Computed values

melt-quenched amorphous InGaZnO4 (quench rate 270 K/ps), O atom (bonded to 2 In, 1 Ga and 1 Zn; 2.93 Å from the defect) at interstitial H (charge -1; as H on metal; nearest metals Zn at 1.6 Å, In at 1.9 Å, Zn at 2.9 Å, In at 3.1 Å and Ga at 3.2 Å)
functional: LAK on r2SCAN geometries
remark: such values missed their lab check; a learned potential made the glass; usually not the lowest form at this charge; the sign means little, as η is near 1
¹⁷O quadrupolar coupling constant C_Q: 1.65 MHz